First-principles data

Calculations on HI₂Lu (P6₃/mmc) with PET-OMat-S+D3(BJ) (machine-learned potential) yield a volume per atom of 24.6 Å³ per atom.

With r2SCAN meta-GGA, we obtain for Al₅Cr (P6̄2m) an electronic density of states near the Fermi level (within about 0.2 eV) of 0.641 states/eV per atom, a spin polarization near EF of -69.81 % and a largest local magnetic moment (spin contribution) of 1.987 μB.